Cs3RbNa2As2 in P3m1, (11-20) surface, 5.4 Å film; MS-B86bl; calculated smallest direct gap: 0.235 eV